Computed values

Crystal & Symmetry & Functional & Result \\
\hline
HgCdZnF6 & P-31c & DFT-r2SCAN & calculated minimum direct band gap 2.60 eV; bandgap calculated with spin–orbit coupling (SOC) 2.49 eV \\
MoVB2 & #38 & DFT-r2SCAN & ρ × λ (worst axis) 11.0 ×10⁻¹⁶ Ω m² \\
Rh5IrPt4 & P4/mmm & DFT-r2SCAN & bulk elastic modulus 274 GPa \\
SmCo4B4 & P42/n & DFT-r2SCAN & ρ × λ (worst axis) 50.4 ×10⁻¹⁶ Ω m² \\
Ir4Rh5W & #1 & DFT-r2SCAN & per-atom electron population of the occupied W(5d) states 4.7; centre of gravity of the occupied W 5d states with respect to the Fermi energy -3.67 eV; per-atom electron population of the occupied Rh(4d) states 8.2; centre of gravity of the occupied Rh 4d states with respect to the Fermi energy -3.26 eV; per-atom electron population of the occupied Ir(5d) states 7.8; centre of gravity of the occupied Ir 5d states with respect to the Fermi energy -3.77 eV \\
CrK4O4 & #2 & r2SCAN+U & on-site magnetic moment m_Cr 1.52 μB \\
Al7PdSr2 & #115 & DFT-r2SCAN & density of states at the Fermi level 0.35 per eV per atom \\
CsRbSe2H2 & #87 & r2SCAN+rVV10 & nearest-neighbour bond length d(H–Se) 1.49 Å; nearest-neighbour bond length d(Rb–Se) 3.64 Å; nearest-neighbour bond length d(Cs–Se) 3.68 Å \\
Li3GaAs2 & Ibam & DFT-r2SCAN & electron effective mass along b 0.28 mₑ; electron effective mass along c 0.38 mₑ; electron effective mass along the a axis 0.41 mₑ \\
Ca2Sc4As3O2 & I4/mmm & DFT-r2SCAN & ratio of absorption cross-section to particle volume for a small sphere suspended in water at wavelengths of 400 to 700 nm 9.7 μm²/μm³; ratio of absorption cross-section to particle volume for a small sphere suspended in water at wavelengths of 700 to 1350 nm 12 μm²/μm³ \\
C19H24Cl2N2O9 & P1 & r2SCAN+rVV10 & G-modulus 5.6 GPa; elastic modulus 14.8 GPa; Poisson's ratio 0.32; crystal density 1.57 g/cm³; inverse volume compressibility 13.3 GPa; A_U 2.9 \\
Y12Ni6Bi & Im-3 & DFT-r2SCAN & on-site magnetic moment m_Ni 0.06 μB \\